Computed values

formula	space group	functional	remark	formation energy referenced to the Fm-3m phases of ZnNbF6 and ZnTaF6 [meV atom⁻¹]
Zn3Ta2NbF18	Immm, no. 71	DFT-PBEsol	doubtful: the cell and its end members may not have kept one structure	-6.446
Zn3TaNb2F18	Immm, no. 71	DFT-PBEsol	-	-6.523